Calculated properties

Q: What does LDA give for ZrSi5N8 in I-4 (+0.75% biaxial strain in the (001) plane)?
A: The E_strain is 0.940 meV atom⁻¹ and the avg. in-plane stress (+ = tension) is 2.002 GPa.

Task: estimate the PET-MAD-S 1.6 (machine-learned potential) result for Ir3Ge7 in Im-3m (uniaxial strain ε = -0.5% along [001]).
Answer: E_strain 0.209 meV atom⁻¹ and uniaxial stress (tension positive) -0.891 GPa

Task: estimate the MEAM (force field) result for C3Si2 in R3m (-3% (11-20) biaxial strain, out-of-plane dimension fixed).
Answer: E_strain 19.94 meV atom⁻¹ and avg. in-plane stress (+ = tension) -15.03 GPa

Task: estimate the GFN1-xTB (tight binding) result for a sheet of Mo2SSe3 (-1.6% biaxial strain in its plane).
Answer: E_strain 5.120 meV atom⁻¹ and mean in-plane stress (σ_xx + σ_yy)/2 (negative in compression) -1.641 N/m

Task: estimate the GGA-PBEsol result for ordered Hg0.8Zn0.2Se in R3m (uniaxial strain ε = +2% along [0001]).
Answer: E_strain 2.191 meV atom⁻¹ and uniaxial stress (tension positive) 1.302 GPa

Q: What does PET-OMat-S+D3(BJ) (machine-learned potential) give for ZnHg2Te3 in C2 (uniaxial strain ε = +0.5% along [100])?
A: The E_strain is 0.095 meV atom⁻¹ and the uniaxial stress (tension positive) is 0.224 GPa.

Task: estimate the SevenNet-l3i5 (machine-learned potential) result for CdHgPtGd in F-43m (uniaxial strain ε = +1.6% along [111]).
Answer: E_strain 0.499 meV atom⁻¹ and uniaxial stress (tension positive) 0.410 GPa

Task: estimate the MACE-MPA-0 (machine-learned potential) result for IrLiCs2C6N6 in Fm-3m (+1.2% isotropic strain within the (001) plane).
Answer: E_strain 1.205 meV atom⁻¹ and avg. in-plane stress (+ = tension) 0.774 GPa

Q: What does SCAN give for an ultrathin sheet of GaSe (gallium monoselenide) (biaxial in-plane strain ε = +2.25%)?
A: The E_strain is 11.17 meV atom⁻¹ and the mean in-plane stress (σ_xx + σ_yy)/2 (negative in compression) is 2.048 N/m.

Q: What does GFN1-xTB (tight binding) give for SnSi3 in P3m1 (+2.4% uniaxial strain along [1-100])?
A: The E_strain is 3.879 meV atom⁻¹ and the uniaxial stress (tension positive) is 2.191 GPa.

Task: estimate the vdW-DF-cx result for cubic barium zirconium oxide (uniaxial strain ε = -1.6% along [110]).
Answer: E_strain 2.828 meV atom⁻¹ and uniaxial stress (tension positive) -3.878 GPa

Task: estimate the PET-OMat-S (machine-learned potential) result for NiCoRuSi6 in P3m1 (+1% isotropic strain within the (10-10) plane).
Answer: E_strain 1.427 meV atom⁻¹ and avg. in-plane stress (+ = tension) 1.653 GPa

Q: What does PET-MAD-S 1.6 (machine-learned potential) give for Ba4P2FCl in C2/m (+1% biaxial strain in the (010) plane, other dimensions held)?
A: The E_strain is 1.328 meV atom⁻¹ and the avg. in-plane stress (+ = tension) is 0.619 GPa.

Task: estimate the MACE-MPA-0 (machine-learned potential) result for an ultrathin sheet of VMoS4 (uniaxial strain of +2% in the sheet plane, transverse to the shortest primitive vector, no Poisson relaxation).
Answer: E_strain 4.220 meV atom⁻¹ and 2D uniaxial stress σ (positive in tension) 2.275 N/m

Task: estimate the PET-MAD-S 1.6 (machine-learned potential) result for ordered W0.2Mo0.8As0.8P0.2 in Cm (+1.6% isotropic strain within the (001) plane).
Answer: E_strain 9.687 meV atom⁻¹ and avg. in-plane stress (+ = tension) 6.020 GPa

Q: What does PET-OMat-S (machine-learned potential) give for Os (osmium) in P63/mmc (+1.5% isotropic strain within the (0001) plane)?
A: The E_strain is 14.50 meV atom⁻¹ and the avg. in-plane stress (+ = tension) is 10.51 GPa.

Q: What does rigid-ion Morse (force field) give for ordered Zr0.25Ti0.75O2 in Cmmm (-2.4% isotropic strain within the (010) plane)?
A: The E_strain is 25.10 meV atom⁻¹ and the avg. in-plane stress (+ = tension) is -15.98 GPa.

Task: estimate the PET-MAD-S 1.6 (machine-learned potential) result for TaWMoP3 in Amm2 (-1.2% uniaxial strain along [100]).
Answer: E_strain 2.377 meV atom⁻¹ and uniaxial stress (tension positive) -4.147 GPa

Q: What does PET-OMAD-S (machine-learned potential) give for MoHfTi2C4 in C2/m (uniaxial strain ε = -1.2% along [010])?
A: The E_strain is 1.807 meV atom⁻¹ and the uniaxial stress (tension positive) is -4.620 GPa.

Task: estimate the PET-OMAD-S (machine-learned potential) result for LiTaO3 (lithium metatantalate) in Cmcm (-3% (100) biaxial strain, out-of-plane dimension fixed).
Answer: E_strain 19.20 meV atom⁻¹ and avg. in-plane stress (+ = tension) -8.065 GPa

Q: What does GGA-PBE give for AgLi4F5 in C2/m (+0.75% isotropic strain within the (001) plane)?
A: The E_strain is 0.369 meV atom⁻¹ and the avg. in-plane stress (+ = tension) is 0.710 GPa.

Task: estimate the PET-OMat-S (machine-learned potential) result for Ga3Ni9C in P4/mmm (+0.75% isotropic strain within the (001) plane).
Answer: E_strain 0.849 meV atom⁻¹ and avg. in-plane stress (+ = tension) 1.588 GPa

Task: estimate the GGA-PBEsol result for ordered Mg0.5Hg0.5Se0.5Te0.5 in R3m (uniaxial strain ε = -4.5% along [1-100]).
Answer: E_strain 7.693 meV atom⁻¹ and uniaxial stress (tension positive) -1.655 GPa

Q: What does r²SCAN give for InAlPSb in Pmm2 (-1.5% biaxial strain in the (010) plane)?
A: The E_strain is 4.809 meV atom⁻¹ and the avg. in-plane stress (+ = tension) is -1.893 GPa.